With r²SCAN+rVV10, we obtain for trigonal Cu₂Mg₂Ca₃Sb₄ (P3̄m1, no. 164) a distance between the nearest copper and antimony atoms of 2.60 angstrom, a distance between the nearest magnesium and antimony atoms of 2.78 angstrom and a distance between the nearest calcium and antimony atoms of 3.21 angstrom.
Calculations on ZrTiN (C2/m) with DFT (r2SCAN) yield a perceptual lightness L* of 75, a redness (a*) of 0.00, a CIELAB b* (+ yellow, − blue) of 4 and a CIELAB chroma C* of 4.
With DFT (r2SCAN), we obtain for rhombohedral PdBa₃NaO₆ (R3̄c, no. 167) a maximum ρλ over the transport axes of 71.9 ×10⁻¹⁶ Ω m² and a degree of transport spin polarisation of -99 %.
With r²SCAN+U shifted to the HSE06 gap, we obtain for RbNaMoF6 (P-31c) a calculated optical absorption onset relative to Eg of 3.27 eV, a direct absorption onset at α = 10 μm⁻¹ of 5.87 eV, a direct absorption coefficient at 589 nm of 0.00 per μm and a photovoltaic efficiency limit of a 0.5 μm film from direct optical transitions of 0.4 %.
With r²SCAN+rVV10, we obtain for monoclinic C₁₀H₁₄ (P2₁/c, no. 14) a C 2p electron count per atom (filled states) of 3.2, a centroid of the occupied C 2p PDOS (E_VBM = 0) of -4.75 eV, a H 1s electron count per atom (filled states) of 0.7 and a centroid of the occupied H 1s PDOS (E_VBM = 0) of -5.03 eV.
With r²SCAN+rVV10 shifted to the HSE06 gap, we obtain for rhombohedral Ga₂RbCsCl₈ (R3̄, no. 148) a refractive index n (λ → ∞) of 1.64, a high-frequency dielectric constant ε∞ of 2.68, an optical constant n at 589 nm of 1.66, a double refraction at long wavelengths of 0.000, a birefringence Δn at 589 nm of 0.000 and a reciprocal dispersive power of 47.
With r²SCAN+rVV10 shifted to the HSE06 gap, we obtain for monoclinic Tb₂SmLi₃Te₆ (C2/m, no. 12) (remark: 4f levels left out) a calculated optical absorption onset relative to Eg of 1.28 eV, a direct absorption onset at α = 10 μm⁻¹ of 2.78 eV, a direct absorption coefficient at 589 nm of 0.00 per μm and a photovoltaic efficiency limit of a 0.5 μm film from direct optical transitions of 4.1 %.
Calculations on DySb (Pm-3m) with r²SCAN+rVV10 yield a Fermi-level DOS including spin-orbit effects of 0.41 per eV per atom.